First-principles data

Mg₅Pd₆Au [Immm, orthorhombic]
functional: r2SCAN
average net Bader charge per Mg atom: 1.59 e
average net Bader charge per Pd atom: -1.20 e
average net Bader charge per Au atom: -0.71 e

Y₂IrGa₈ [P4/mmm, tetragonal]
functional: r2SCAN
average net Bader charge per Y atom: 1.50 e
average net Bader charge per Ir atom: -1.48 e
average net Bader charge per Ga atom: -0.19 e

Tl₄Y₃BiS₈ [R-3m, rhombohedral]
functional: r2SCAN+rVV10
average net Bader charge per Tl atom: 0.61 e
average net Bader charge per Y atom: 2.02 e
average net Bader charge per Bi atom: 1.37 e
average net Bader charge per S atom: -1.24 e

Ti₃Ir₃Ge₂Si [P-62m, hexagonal]
functional: r2SCAN
average net Bader charge per Ti atom: 1.49 e
average net Bader charge per Ir atom: -1.37 e
average net Bader charge per Ge atom: -0.57 e
average net Bader charge per Si atom: 0.78 e

LiBiZnO₄ [Imma, orthorhombic]
functional: r2SCAN
average net Bader charge per Li atom: 0.91 e
average net Bader charge per Bi atom: 2.53 e
average net Bader charge per Zn atom: 1.35 e
average net Bader charge per O atom: -1.20 e

Ag₃NpSe₄ [C2/m, monoclinic]
functional: r2SCAN
average net Bader charge per Ag atom: 0.41 e
average net Bader charge per Np atom: 1.88 e
average net Bader charge per Se atom: -0.78 e

CrRh2Zn [Fm-3m]
functional: r2SCAN
average net Bader charge per Cr atom: 1.01 e
average net Bader charge per Rh atom: -0.69 e
average net Bader charge per Zn atom: 0.38 e

C₁₈H₃₆B₂₀Cu₂ [P-1, triclinic]
functional: r2SCAN+rVV10
average net Bader charge per Cu atom: 0.58 e
average net Bader charge per B atom: 0.82 e
average net Bader charge per C atom: -0.36 e
average net Bader charge per H atom: -0.31 e